Computed values

With r2SCAN+rVV10, we obtain for the polar Pca2₁ phase of Hf0.5Zr0.5O2 with 18.8 cat.% Pr and compensating vacancies on 4.69% of O sites (fully relaxed, single Hf13Zr13Pr6O61 SQS) (remark: not checked against measurements; the polar phase is strongly distorted) an isotropic aggregate bulk modulus, (K_V + K_R)/2 of 190 GPa and a Hill shear modulus, G_H of 84 GPa.

Calculations on an O atom (neighbours In at 2.05 Å (which has 4 O), In at 2.15 Å (5 O), In at 2.27 Å (5 O); 2.35 Å from the defect) at an O vacancy (charge +2; the missing O was bonded to 2 In and 2 Zn; nearest metals Zn at 2.2 Å, In at 2.5 Å, Zn at 2.6 Å, In at 2.6 Å and Zn at 3.3 Å) in amorphous oxide of In and Zn in the atomic ratio 1:2 (broadening = 1 eV, energy calibrated to expt. ZnO peak) with LAK with a full core hole on r2SCAN geometries (remark: not checked against measurements; a learned potential made the glass) yield an O K-edge σ_abs at peak 1 of 3 of 0.97 Mb, a σ_abs at O K-edge peak 2 of 3 of 0.66 Mb and an O K-edge XAS peak height (absolute cross section, 3rd of 3 peaks) of 0.78 Mb.

Calculations on Ir(CO)* → Ir* + CO* (IrSi(011), b < a < c, Si-terminated, precovered with 15.3 Si nm⁻²) (1.57 nm² of surface per periodic cell) with RPBE//rev-vdW-DF2 (remark: the surface itself rearranges; an adsorbed state may be short-lived; the barrier may be far too high, as the path may not begin at the reactant's lowest pose; the layer is metastable; only an estimate, as no saddle converged; the top lies below the separated reactants or products) yield a reverse activation energy relative to the separately adsorbed products of -0.38 eV.

Calculations on interstitial Cl near the interface of amorphous Al2O3 on amorphous InGa3Zn2O8 (1.3 Å into the amorphous InGa3Zn2O8 from interface 2, bonded to 1 Ga + 1 In + 1 Zn at charge +1, bonded to 1 Ga + 1 Zn at charge -1) with TASK (remark: one site in one model; shallow levels aren't counted; includes a wider rearrangement of the stack; the defect moves or rebonds away from this site) yield a stable defect charge at E_F − E_V = 0, with E_V that of a-InGa3Zn2O8 of 1 e and a stable charge state at the CBM of amorphous InGa3Zn2O8 of -1 e.

Calculations on a Ga atom (bonded to 4 O at 1.84 to 1.86 Å) (the higher in coupling of 2 such) in amorphous oxide of Ga and Zn in the atomic ratio 2:1 (no defects, quench #3) with HSE06 on r2SCAN geometries (remark: such values missed their lab check; a learned potential made the glass) yield a C_Q (e²qQ/h) of ⁷¹Ga of 8.2 MHz.

Calculations on the 102 O atoms in amorphous multicomponent oxide with In, Ga and Zn cations in a mole ratio of 2:3:1 (no defects, quench #4) with HSE06 on r2SCAN geometries (remark: such values missed their lab check; a learned potential made the glass) yield an absolute oxygen-17 quadrupolar coupling C_Q averaged over all oxygen atoms of 4.54 MHz, a mean absolute ¹⁷O C_Q of the 72 OM3 sites (M = metal) of 5.18 MHz and a mean absolute ¹⁷O C_Q of the 29 OM4 sites (M = metal) of 2.94 MHz.

With rev-vdW-DF2, we obtain for the band of the Al-O stretch of O bonded to Al, C and Ga (mixed with the skeletal bend at O bonded to Al, C and Ga; one mode per cell) at the reacting site after the step O-AlMe(OiPr)* + H2O → O-Al(OH)(OiPr)* + CH4 (earlier: AlMe2(OiPr) monomer binds at O-H and loses Me as CH4) on amorphous InGaZnO4 surface with 6.9 OH groups per nm² (cell covering 1.2 square nanometres) (remark: such values missed their lab check in r2SCAN+rVV10; one small patch, and a learned potential made the glass; the product may have lower forms) a harm. freq. of 645 1/cm.

With ωB97X-D3(BJ), we obtain for the gas-phase reaction MoH2Cp2 + SiCl(OSiH3)3 → MoHCp2Cl + SiH(OSiH3)3 (second reactant: a molecular model of a chloride; surface modeled: silica) a length of the newly formed Si–H bond in the second product of 1.47 Å, a MBO(Si–H) for the new bond in the second product of 0.97 and a Hirshfeld charge of the reaction-site Si atom in the second product of 0.56 e.

Calculations on substitutional Bi on the P site at the In-core 90° Shockley partial in In1 P1 (F-43m, cubic) (Burgers vector 1/6⟨112⟩, line along ⟨110⟩, glide plane (111), core structure: glide set, with the double-period reconstruction, one defect per 16.7 Å of line) with HSE06 on r2SCAN geometries (remark: not checked against measurements; includes the potential of a charged line, which depends on the cell) yield a charge transition level ε(+2/0) at the dislocation core, relative to the bulk VBM of 0.99 eV.

Calculations on an O atom (bonded to 1 In and 3 Zn; 3.75 Å from the defect) at an O vacancy holding one H (charge +1; as H on metal; the missing O was bonded to 1 In and 3 Zn; nearest metals Zn at 2.0 Å, Zn at 2.2 Å, In at 2.6 Å, Zn at 2.7 Å and Zn at 3.2 Å) in amorphous oxide of In and Zn in the atomic ratio 1:5 with DFT-r2SCAN (remark: not checked against measurements; a learned potential made the glass; without the cell's charged background, about 0.2 eV higher per unit of positive charge; with the core hole its sign may differ) yield an initial-state O 1s core-level binding energy shift relative to the O average in the defect-free film of 0.00 eV and an initial-state O 1s core-level binding energy shift relative to the same atom in the defect-free structure of 0.11 eV.

With HSE06 on r2SCAN geometries, we obtain for a Ga atom (bonded to 4 O; 3.39 Å from the defect) at an O vacancy holding two H (charge +2; as one H on metal and a hydroxyl; the missing O was bonded to 2 Ga and 1 Zn; nearest metals Ga at 1.8 Å, Zn at 2.2 Å, Ga at 2.9 Å, Zn at 3.1 Å and Ga at 3.2 Å) in amorphous oxide of Ga and Zn in the atomic ratio 1:1 (remark: such values missed their lab check; a learned potential made the glass) a C_Q (e²qQ/h) of ⁷¹Ga of -20.0 MHz.

With r2SCAN+rVV10//rev-vdW-DF2, we obtain for CH2NCH2 adsorbed on Al-terminated Ni2Al3(10-11) (remark: the same calculation in rev-vdW-DF2 missed its lab check) a formation energy relative to CH4(g), NH3(g) and H2(g) of 1.59 eV.